Neutral Li on the As site in LiMnAs (No. 129) (24-atom cell) was studied in RPBE, where its mean density of states in a window of roughly ±0.4 eV centred on E_F equals 0.516 states/eV per atom, its spin polarization P close to the Fermi level equals -7.54 %, its total spin moment per cell equals 15.6 μ_B and its maximum spin magnetic moment on a single atom equals 2.524 μ_B.

Bi substituting for Si (site 2 of 3) in NbSiC2 (P3m1) (11.1% Bi) was studied in GGA-PBE, where its mean density of states in a window of roughly ±0.4 eV centred on E_F equals 0.347 states/eV per atom.

Au substituting for Pd (next to 3 Ca and 6 Pb) in CaPdPb (P-62m) (16.7% Au) was studied in GGA-PBE, where its mean density of states in a window of roughly ±0.4 eV centred on E_F equals 0.453 states/eV per atom.

Within GGA-PBE, a neutral N interstitial in Mg2AlB6 (P6/mmm) (36-atom cell) is found to have a mean density of states in a window of roughly ±0.4 eV centred on E_F of 0.143 states/eV per atom.

Within LDA, Pb substituting for Al (site 5 of 8) in Al8N5P3 (No. 156) (12.5% Pb) (remark: doubtful) is found to have a mean density of states in a window of roughly ±0.4 eV centred on E_F of 0.165 states/eV per atom.

Within GGA-PBE, neutral Si on the Co site (site 2 of 2) in TiVCo2Si2 (No. 31) (24-atom cell) is found to have a mean density of states in a window of roughly ±0.4 eV centred on E_F of 0.739 states/eV per atom.

ScHfZr2N (No. 36) was studied in GGA-PBEsol (remark: doubtful: the average over energy may be far from the value at the Fermi level itself, and can even change the other way), where its mean density of states in a window of roughly ±0.4 eV centred on E_F equals 0.692 states/eV per atom.

Zr substituting for Nb in NbMoRu2 (No. 123) (1 in 8) was studied in GGA-PBEsol, where its mean density of states in a window of roughly ±0.4 eV centred on E_F equals 1.054 states/eV per atom.

In substituting for Zn in Zn2Al5 (No. 12) (under +1.5% of biaxial strain in the (001) plane ({311} on the underlying cubic axes), 1 in 10) was studied in r²SCAN, where its mean density of states in a window of roughly ±0.4 eV centred on E_F equals 0.345 states/eV per atom.

Within LDA, Ga substituting for Cd in Zn2CdSb2P4 (P-42m) (1 in 4) is found to have a mean density of states in a window of roughly ±0.4 eV centred on E_F of 0.244 states/eV per atom.

Within GGA-PBEsol, neutral Ga on the Te site (next to 4 Ga and 2 In) in ordered In0.5Ga0.5Te (No. 123) (32-atom cell) is found to have a mean density of states in a window of roughly ±0.4 eV centred on E_F of 0.370 states/eV per atom.

A neutral Na vacancy in NaLiPt4 (F-43m) (24-atom cell) was studied in GGA-PBEsol (remark: doubtful), where its mean density of states in a window of roughly ±0.4 eV centred on E_F equals 0.476 states/eV per atom.